Simulation summary

## Ti₃PdAl₄ [P4/mmm]
r²SCAN, from the Fermi surface results
⟨ħω_p⟩: 3.93 eV

## Hf₅Al₃ [P6₃/mcm]
r²SCAN, from the Fermi surface results
⟨ħω_p⟩: 2.42 eV